DFT (r2SCAN) run on YMg2SnN in P4/mmm finished: permittivity at 633 nm (ε1) = 14, permittivity at 633 nm (ε2) = 14
DFT (r2SCAN) run on Sr3Au4Al4 in Immm finished: width of hyperbolic range = 0.00 eV, mean interband ε2 from 800 to 2500 nm = 34
DFT (r2SCAN) run on Nd3Ru2Ge2 in Pbcm finished: formation energy = -0.67 eV/atom
DFT (r2SCAN) run on Rh5Ga4Al in P4/mmm finished: bulk modulus = 212 GPa
DFT (r2SCAN) run on Co2AuGe4 in R-3m finished: mean interband ε2 from 800 to 2500 nm = 25
DFT (r2SCAN) run on Ni2PdSe4 in P-1 finished: permittivity at 633 nm (ε1) = -5.5, permittivity at 633 nm (ε2) = 17
DFT (r2SCAN) run on germanium diphosphide (GeP2) in Pa-3 finished: absorption of a small sphere in water (400 to 700 nm) = 9.8 μm²/μm³, absorption of a small sphere in water (700 to 1350 nm) = 6.0 μm²/μm³
DFT (r2SCAN) run on Ti2Nb6Pt in C2/m finished: mean Bader basin volume (Ti) = 11.6 Å³, mean Bader basin volume (Nb) = 18.0 Å³, mean Bader basin volume (Pt) = 24.4 Å³